Task: estimate the DFT-r2SCAN result for Hg2SnSiP4 (I-4) (on the lattice of Hg2GeSiP4).
Answer: shear modulus (Hill average) 37.33 GPa, Young's modulus (Hill average) 99.65 GPa, elastic constant C11 136.6 GPa, elastic constant C12 80.38 GPa and elastic constant C13 86.81 GPa

Task: estimate the DFT-r2SCAN result for Hg3 Pb1 Se2 Sn4 Te6 (Pm) (remark: doubtful: it includes the strain energy of another functional's geometry).
Answer: energy of formation -0.23 eV per atom

Task: estimate the DFT-PBEsol result for Nb3Co2Cu (P4/mmm).
Answer: lowest optical phonon at the zone centre (negative if imaginary) 91.74 cm⁻¹

Q: What does r²SCAN0 give for Al2 S2 Se3 (Cm) (+1% uniaxial strain along [010])?
A: The calculated band gap is 3.58 eV.

Q: What does mBEEF give for TiP-type HfAs (+1% biaxial strain in the (0001) plane)?
A: The density of states within about 0.2 eV of the Fermi level is 0.300 states/eV per atom.

Task: estimate the PET-OMat-S (machine-learned potential) result for B1 Ga1 N2 (P3m1).
Answer: volume 8.8 Å³ per atom

Q: What does DFT-r2SCAN give for As1 O6 Pb1 Sb1 Sr1 (F-43m) (remark: doubtful: two programs disagree under PBEsol)?
A: The calculated band gap is 0.69 eV.

Task: estimate the DFT-PBEsol result for Cs1 Rh1 S2 (R-3m).
Answer: energy of formation -0.79 eV per atom

Q: What does PET-OMat-S (machine-learned potential) give for Cd4Se2STe (P1) (P1 order with 80% unlike pairs)?
A: The bulk modulus is 43 GPa.

Q: What does rVV10 give for C<sub>6</sub>H<sub>5</sub>IN<sub>2</sub> (P-1)?
A: The energy of formation is -0.07 eV per atom.

Task: estimate the mBEEF result for Rh1 Si2 Zn1 (P4/nmm) (+3% uniaxial strain along [010]).
Answer: density of states within about 0.2 eV of the Fermi level 0.285 states/eV per atom

Q: What does DFT-PBEsol give for Hf2 N4 V1 Zr1 (Pmmm) (at 12 GPa)?
A: The volume is 10.4 Å³ per atom.

Task: estimate the DFT-PBEsol result for Np2Rh2Zn (P4/mbm).
Answer: net moment 1.39 μB per atom

Task: estimate the PET-OMat-S (machine-learned potential) result for Pd7Sn3 (C2/m) (+2% biaxial strain in the (001) plane).
Answer: energy relative to the unstrained cell 6.289 meV/atom and mean in-plane stress, positive in tension 2.952 GPa

Q: What does DFT-HSE06 give for N6 Zn1 (C2) (-2% biaxial strain in the (001) plane) (remark: doubtful)?
A: The mean electron mass is 1.37 electron masses.

Q: What does MS2 give for Fe2 Mo1 (P6<sub>3</sub>/mmc) (-0.75% biaxial strain in the (11-20) plane)?
A: The net moment is 0.67 μB per atom.